Crystal, Symmetry, Case, Functional, Plasma energy of the free electrons [eV]
tetragonal La2CuBi4, P-4m2, -, "r²SCAN, from the optical spectrum", 4.83
Zr5C4, P-1, -, "r²SCAN, from the optical spectrum", 2.94
orthorhombic Ba3Pd2Au3, Cmcm, -, "r²SCAN, from the optical spectrum", 2.46
orthorhombic Ca6Zn2In, Immm, -, "r²SCAN+rVV10, from the optical spectrum", 2.45
SrRhAl4, Pmma, -, "r²SCAN+rVV10, from the optical spectrum", 4.02
orthorhombic TiNb5, Cmmm, -, "r²SCAN, from the optical spectrum", 6.35
orthorhombic Sr2ZnAl, Amm2, -, "r²SCAN, from the optical spectrum", 3.31
tetragonal Sc4Bi2O, I4/mmm, -, "r²SCAN, from the optical spectrum", 2.42
IrGa2, Cmcm, -, "r²SCAN+rVV10, from the optical spectrum", 4.52
NpRh4Zn3, P4/mmm, -, "r²SCAN, from the optical spectrum", 3.31
hexagonal TbPt2Cu3, P6/mmm, "wavelength: 1240, thickness: 200", "r²SCAN, from the optical spectrum", 4.61
Mo9Se11, P63/m, -, "r²SCAN, from the optical spectrum", 0.71
orthorhombic V4W3Al, Pmmm, "wavelength: 633, thickness: 10", "PBEsol, from the optical spectrum", 3.89
PdGeTe4, P2/m, -, "r²SCAN+rVV10, from the optical spectrum", 5.59
orthorhombic SmNiSi3, Cmmm, -, "r²SCAN, from the optical spectrum", 4.06
hexagonal HoNiCu4, P-6m2, -, "r²SCAN, from the optical spectrum", 4.79
YTaB4, P6/mmm, -, "r²SCAN, from the optical spectrum", 4.63
orthorhombic MgPd2, Pnma, -, "r²SCAN, from the optical spectrum", 4.68
orthorhombic Ti3Zn2Al2, Cmmm, -, "r²SCAN, from the optical spectrum", 2.41
trigonal Bi4GaTe7, P-3m1, -, "r²SCAN+rVV10, from the optical spectrum", 1.19
hexagonal Pd2InTe, P-6m2, -, "r²SCAN, from the optical spectrum", 4.62
orthorhombic Tb2Co3Ge5, Ibam, "wavelength: 633, thickness: 10", "PBEsol, from the optical spectrum", 2.49
HfTiIr, I4mm, -, "r²SCAN, from the optical spectrum", 4.00
orthorhombic PtGaGe, Pnma, -, "r²SCAN, from the optical spectrum", 6.15
rhombohedral Hf2AuAl3, R-3m, -, "r²SCAN, from the optical spectrum", 3.53
monoclinic CuV2Te4, Pm, -, "r²SCAN, from the optical spectrum", 2.19
orthorhombic hexavanadium tridecaoxide, Fmmm, -, "r²SCAN, from the optical spectrum", 1.48
hexagonal V2AlB6, P6/mmm, "wavelength: 633, thickness: 10", "PBEsol, from the optical spectrum", 4.00
monoclinic Ti5Mo3, C2/m, "wavelength: 555, thickness: 200", "r²SCAN, from the optical spectrum", 3.26
orthorhombic Ba3ZnAl4, Pmmn, -, "r²SCAN, from the optical spectrum", 2.04
tetragonal PbLa3O2, I4/mmm, -, "r²SCAN, from the optical spectrum", 3.08
L21 Ni2TaAl, -, -, "r²SCAN, from the optical spectrum", 4.21